DFT results

We ran r²SCAN+rVV10 on the molybdenum (110) surface with a half-monolayer (2×1) oxygen overlayer in threefold hollow sites, after adsorption of 3.6 chlorine atoms per square nanometer (surface area of 1.12 nm² per cell) (remark: a rebuilt layer, which a real surface needn't reach; from a provisional projection) and found that its mean ICOHP of the intact back bonds to Mo, O before the modification (surface Mo bonded to 1 Cl of the added atoms) is -2.30 eV and its mean ICOHP of the intact back bonds to Mo, O after the modification (surface Mo bonded to 1 Cl of the added atoms) is -2.21 eV.